DFT results

Crystal & Symmetry & Case & Theory & Remark & Ordinary weak-field Hall coefficient at 295 K (negative if electron-like) (field along a) [×10⁻¹⁰ m³/C] & Ordinary weak-field Hall coefficient at 295 K (negative if electron-like) (field along c) [×10⁻¹⁰ m³/C] & Ordinary weak-field Hall coefficient at 295 K (negative if electron-like) (averaged over directions) [×10⁻¹⁰ m³/C] \\
\hline
SrRh2P2 & I4/mmm, no. 139 & r2SCAN structure & r²SCAN + Boltzmann transport with a constant mean free path & this method missed its lab check; the mean Hall coefficient's sign depends on the scattering that is assumed & -0.583 & -1.53 & -0.898 \\